[HSE06 + SOC] CaCd2Sb2 (space group P-3m1), electrons: Seebeck coefficient at 900 K (doping 1e+18 per cm³) = -298 μV/K, Seebeck coefficient at 900 K (doping 1e+19 per cm³) = -408 μV/K, Seebeck coefficient at 900 K (doping 1e+20 per cm³) = -232 μV/K, Seebeck coefficient at 900 K (doping 1e+21 per cm³) = -84 μV/K
[r²SCAN + SOC] InSb2S4F (space group C2/m, monoclinic), conduction electrons: Seebeck coefficient at 900 K (doping 1e+18 per cm³) = -586 μV/K, Seebeck coefficient at 900 K (doping 1e+19 per cm³) = -389 μV/K, Seebeck coefficient at 900 K (doping 1e+20 per cm³) = -203 μV/K, Seebeck coefficient at 900 K (doping 1e+21 per cm³) = -74 μV/K
[HSE06 + SOC] Bi2Sn2Se5 (space group P-3m1, trigonal), hole-type charge carriers: Seebeck coefficient at 900 K (doping 1e+18 per cm³) = 93 μV/K, Seebeck coefficient at 900 K (doping 1e+19 per cm³) = 122 μV/K, Seebeck coefficient at 900 K (doping 1e+20 per cm³) = 237 μV/K, Seebeck coefficient at 900 K (doping 1e+21 per cm³) = 115 μV/K
[HSE06 + SOC] Ba3V4O13 (space group C2/c, monoclinic), hole-type charge carriers (remark: The holes are so heavy that they may hop rather than move in bands, which the calculation assumes): Seebeck coefficient at 900 K (doping 1e+18 per cm³) = 791 μV/K, Seebeck coefficient at 900 K (doping 1e+19 per cm³) = 593 μV/K, Seebeck coefficient at 900 K (doping 1e+20 per cm³) = 394 μV/K, Seebeck coefficient at 900 K (doping 1e+21 per cm³) = 191 μV/K
[r²SCAN + SOC] 1T-SnS2, conduction electrons: Seebeck coefficient at 900 K (doping 1e+18 per cm³) = -707 μV/K, Seebeck coefficient at 900 K (doping 1e+19 per cm³) = -509 μV/K, Seebeck coefficient at 900 K (doping 1e+20 per cm³) = -312 μV/K, Seebeck coefficient at 900 K (doping 1e+21 per cm³) = -130 μV/K
[r²SCAN + SOC] ZnGeO3 ilmenite, conduction electrons: Seebeck coefficient at 900 K (doping 1e+18 per cm³) = -464 μV/K, Seebeck coefficient at 900 K (doping 1e+19 per cm³) = -270 μV/K, Seebeck coefficient at 900 K (doping 1e+20 per cm³) = -105 μV/K
[HSE06 + SOC] BaW2TeO9 (space group P2_1, monoclinic), conduction electrons: Seebeck coefficient at 900 K (doping 1e+18 per cm³) = -800 μV/K, Seebeck coefficient at 900 K (doping 1e+19 per cm³) = -602 μV/K, Seebeck coefficient at 900 K (doping 1e+20 per cm³) = -403 μV/K, Seebeck coefficient at 900 K (doping 1e+21 per cm³) = -201 μV/K
[HSE06 + SOC] Mg6SeS5 (space group C2/m, monoclinic), hole-type charge carriers: Seebeck coefficient at 900 K (doping 1e+18 per cm³) = 766 μV/K, Seebeck coefficient at 900 K (doping 1e+19 per cm³) = 568 μV/K, Seebeck coefficient at 900 K (doping 1e+20 per cm³) = 371 μV/K, Seebeck coefficient at 900 K (doping 1e+21 per cm³) = 183 μV/K
[HSE06 + SOC] Ag2TeF6 (space group P4_2/mnm, tetragonal), hole-type charge carriers: Seebeck coefficient at 900 K (doping 1e+18 per cm³) = 769 μV/K, Seebeck coefficient at 900 K (doping 1e+19 per cm³) = 570 μV/K, Seebeck coefficient at 900 K (doping 1e+20 per cm³) = 372 μV/K, Seebeck coefficient at 900 K (doping 1e+21 per cm³) = 172 μV/K
[r²SCAN + SOC] ordered Ba0.5Sr0.5BiO3 (space group P2_1, monoclinic), hole-type charge carriers (remark: The undoped crystal's own electrons and holes change the coefficient by 10 μV/K or more up to 10¹⁸ per cm³ at 600 K and up to 10¹⁹ at 900 K, and the second set's often at heavier doping and lower temperature too. Those values, of which some even have their sign reversed, hang on the gap, and on giving electrons and holes the same relaxation time. r2SCAN usually makes a gap too narrow. HSE06 gives these bands a gap of 1.00 eV): Seebeck coefficient at 900 K (doping 1e+18 per cm³) = -95 μV/K, Seebeck coefficient at 900 K (doping 1e+19 per cm³) = 284 μV/K, Seebeck coefficient at 900 K (doping 1e+20 per cm³) = 344 μV/K, Seebeck coefficient at 900 K (doping 1e+21 per cm³) = 150 μV/K
[r²SCAN + SOC] InSb, hole-type charge carriers (remark: The undoped crystal's own electrons and holes change the coefficient by 10 μV/K or more up to 10¹⁹ per cm³ at 300 K, up to 10¹⁹ at 600 K and up to 10¹⁹ at 900 K, and the second set's often at heavier doping and lower temperature too. Those values, of which some even have their sign reversed, hang on the gap, and on giving electrons and holes the same relaxation time. r2SCAN can close a real gap. HSE06 gives these bands a gap of 0.12 eV): Seebeck coefficient at 900 K (doping 1e+18 per cm³) = -66 μV/K, Seebeck coefficient at 900 K (doping 1e+19 per cm³) = 74 μV/K, Seebeck coefficient at 900 K (doping 1e+20 per cm³) = 178 μV/K, Seebeck coefficient at 900 K (doping 1e+21 per cm³) = 80 μV/K
[r²SCAN + SOC] Bi3Mg2Sb3O14 (space group R-3m, rhombohedral), conduction electrons: Seebeck coefficient at 900 K (doping 1e+18 per cm³) = -678 μV/K, Seebeck coefficient at 900 K (doping 1e+19 per cm³) = -480 μV/K, Seebeck coefficient at 900 K (doping 1e+20 per cm³) = -288 μV/K, Seebeck coefficient at 900 K (doping 1e+21 per cm³) = -123 μV/K